## spinel V<sub>3</sub>O<sub>4</sub>, -1.2% biaxial strain parallel to (001)
AM05 results
density of states within about 0.4 eV of the Fermi level: 0.870 states/eV per atom
spin polarisation near the Fermi level: 59.35 %
largest spin moment on one atom: 2.166 μB

## Bi<sub>2</sub>Te<sub>2</sub>Se, 2D slab
SCAN results
electron effective mass: 0.10 electron masses